Task: estimate the PBEsol result for the (001) gamma-MnO2 surface (space group C2/m) (slab thickness = 10.5 Å) (remark: not the ground state).
Answer: maximum site-projected spin moment 2.588 μ_B

Task: estimate the r2SCAN+rVV10 result for a nanosheet of YFeF6 (space group C2/m) (thickness 1 layer).
Answer: maximum site-projected spin moment 4.180 μ_B

Q: What does PBEsol+U give for the (10-10) TiMn2O6 surface (space group P-31m) (slab thickness = 16.5 Å) (remark: not the ground state)?
A: The maximum site-projected spin moment is 2.956 μ_B.

Task: estimate the PBEsol result for the (100) CuMoO4 surface (space group Cmcm) (slab thickness = 8.4 Å) (remark: doubtful).
Answer: maximum site-projected spin moment 0.442 μ_B